ZnMgLa (P-62m) by anisotropic Eliashberg theory in PBEsol => Tc (aniso. Eliashberg) 1.3 K
Cu2LiSi (Fm-3m) by anisotropic Eliashberg theory in PBEsol => Tc (aniso. Eliashberg) 0.0 K